First-principles data

the gas-phase abstraction Ru(EtCp)(dmpd) + F → Ru(CH3C(CH2)CHC(CH2)CH2)(EtCp) + HF, dmpd: 2,4-dimethylpentadienyl by r2SCAN-D4//ωB97X-D3(BJ) (remark: the same calculation in ωB97M-V missed its lab check on transition metals' reaction enthalpies) -> ΔHr(T = 298 K) -175.3 kJ mol⁻¹
Ge–H bond oxidation in GeH3-H by aqueous H2SO5, one-step oxidation mechanism, with 3 additional explicit waters, etchant as a preformed complex at 1 M by ωB97M-V/C-PCM//B3LYP-D4 (remark: this method missed its lab check; probably too high, as this functional overestimates saddles with a long O-O bond) -> transition-state Gibbs free energy relative to separated reactants, Ge-O and H-O formation, Ge-H and O-O cleavage and H transfer at 25 °C 154.8 kJ mol⁻¹
free-standing Hf0.5Zr0.5O2 slab (parent phase: polar orthorhombic Pca21, orientation: (111), cation layers: 10), [001] polar axis, Hf and Zr on alternating atomic planes, coverage per 45 Å² of 1 OH⁻ (positive face) and 1 H⁺ (negative face) by r2SCAN+rVV10 (remark: not checked against measurements; sensitive to the arrangement of H; the k-mesh can miss a band edge) -> EA (bulk band edge, positive polar face) 2.62 eV, electron affinity from the bulk CBM at the negative polar surface 1.67 eV
alpha-quartz silicon(IV) oxide (P3221, no. 154), interstitial Na atom paired with Hf on the Si site, total magnetic moment 1 μB for q = 0 and 0 μB for q = -1 by HISS (remark: one charge is never the lowest (negative U); a lower electronic state was found; one vibration describes it poorly; such values missed their lab check) -> dimensionless Huang–Rhys coupling constant S for the defect relaxing in charge state 0 from its charge -1 geometry 82, effective phonon frequency ħΩ for charge state 0 in the 0/-1 configuration coordinate diagram 37 meV, dimensionless Huang–Rhys coupling constant S for the defect relaxing in charge state -1 from its charge 0 geometry 85, effective phonon frequency ħΩ for charge state -1 in the 0/-1 configuration coordinate diagram 33 meV, emission bandwidth at 0 K for hole capture by a center of charge -1 0.52 eV
short-circuited TiN(111)/Hf0.5Zr0.5O2(001)/TiN(111) capacitor with a polar Pca2_1 film and Ti-terminated electrodes, 8 cation planes thick, ordered alloy, rock-salt TiN strained to fit the film, abrupt single-domain model, polarization counted from cubic fluorite, with 1/6 O removed for each outermost cation at its top interface, at the bottom electrode by RPBE on r2SCAN+rVV10 geometries (remark: the same calculation in r2SCAN+rVV10 missed its lab check; a band edge is near the Fermi level in r2SCAN+rVV10, so carriers may spill into the film; electrons in the film probably pin an interface's barrier; includes any change in the interface's bonding) -> Φn(P away from electrode) − Φn(P toward electrode) 0.40 eV
rhenium (Re) (P63/mmc, no. 194), freestanding 2.95-nm-thick (10-11)-oriented thin film, conduction along [11-2-3] at 300 K, 28 layers of atoms, each face ending in Re and cut 0.35 Å above the layer beneath by RPBE on rescaled r2SCAN geometries (remark: not checked against measurements) -> ballistic conductance per unit width 25.8 G₀/nm, ballistic conductance per unit area 0.673 ×10¹⁵ S/m², Sharvin conductance per unit area relative to the bulk value 0.488, (σ/τ)/(σ/τ)_bulk at equal constant τ 0.264
4H-SiC (P63mc), N on C's site next to O on C's site, on the hexagonal site of C and the hexagonal site of C, net spin 1 μB at charge +2 and 0 μB at charge +1, in a metastable form at charge +1 by hybrid DFT (HSE06) (remark: the pair isn't bound at some charges; such values missed their lab check) -> full width at half maximum of the emission band at 0 K for electron capture at charge +2 0.30 eV
gaseous RuMeCl, name: chloro(methyl)ruthenium by binary-encounter-Bethe (BEB) theory on G0W0 levels//ωB97X-D3(BJ) (remark: not checked against measurements; a ground state's spin is unsure) -> maximum total electron-impact ionization cross section 12.9 Å², peak position of the electron-impact ionization cross section 70 eV